Calculated properties

We ran HSE06 hybrid DFT on indium replacing copper (In_Cu) in copper bismuth oxide (Bi2CuO4) in I4/mmm (1 in 5) and found that its density of states within about 0.4 eV of the Fermi level is 0.064 states/eV per atom.
We ran optB88-vdW on hafnium replacing zirconium (Hf_Zr) in ZrTa3C4 in Pmmm (1 in 4) and found that its density of states within about 0.4 eV of the Fermi level is 0.319 states/eV per atom.
We ran r²SCAN+SOC on a neutral N vacancy in HfZrSnN in P-6m2 (32-atom cell) and found that its density of states within about 0.4 eV of the Fermi level is 0.433 states/eV per atom.
When molybdenum replacing chromium (Mo_Cr) in C11b Cr2Al (25% Mo) is calculated with GGA-PBEsol, the density of states within about 0.4 eV of the Fermi level is 0.773 states/eV per atom.
When cobalt replacing nickel (Co_Ni) in BaIrNiSi2 in I-4m2 (1 in 5) is calculated with DFT-LDA, the density of states within about 0.4 eV of the Fermi level is 0.529 states/eV per atom.
We ran GGA-PBEsol on aluminum replacing carbon (Al_C) (site 1 of 3) in Ge2Si3C3 in Pm (1 in 12) and found that its density of states within about 0.4 eV of the Fermi level is 0.143 states/eV per atom.
We ran HSE06 hybrid DFT on Hf substituting for W in TaW2Mo2 in R-3m (1 in 14) and found that its density of states within about 0.4 eV of the Fermi level is 0.347 states/eV per atom.
When neutral hydrogen in an interstitial position (H_i) in Ba3Pd4Au4 in I-42m (33-atom cell) is calculated with r2SCAN meta-GGA, the density of states within about 0.4 eV of the Fermi level is 0.195 states/eV per atom.
We ran GGA-PBEsol on zirconium replacing tungsten (Zr_W) (next to 1 Ge and 9 Si) in W3MoGeSi7 in Imm2 (1 in 9) and found that its density of states within about 0.4 eV of the Fermi level is 0.216 states/eV per atom.
We ran GGA-PBEsol on Rh3NiZn4 in P4/mmm and found that its density of states within about 0.4 eV of the Fermi level is 0.643 states/eV per atom.
We ran r2SCAN meta-GGA on Mg3Ga in Cmcm and found that its density of states within about 0.4 eV of the Fermi level is 0.292 states/eV per atom.
We ran HISS on TaTi2Fe in Ama2 and found that its density of states within about 0.4 eV of the Fermi level is 0.505 states/eV per atom.
When hafnium replacing calcium (Hf_Ca) (next to 3 Ba, 1 Ca and 4 Sr) in Ba2Sr2Ca3 in R-3m (1 in 12) is calculated with vdW-DF-cx, the density of states within about 0.4 eV of the Fermi level is 1.542 states/eV per atom.
When PbAgBi in Cmc2_1 is calculated with optB86b-vdW, the density of states within about 0.4 eV of the Fermi level is 0.351 states/eV per atom.
When TaW3S3Se5 in P1 is calculated with optB86b-vdW, the density of states within about 0.4 eV of the Fermi level is 0.305 states/eV per atom.
We ran HSE06 hybrid DFT on yttrium replacing calcium (Y_Ca) in CaMgSn6 in P4/mmm (1 in 4) and found that its density of states within about 0.4 eV of the Fermi level is 0.411 states/eV per atom.